When Lu2Al2GaN5 [R-3m] (-3.6% uniaxial strain along [1-100]) is calculated with PET-OMAD-S (machine-learned potential), the volume is 10.1 Å³ per atom.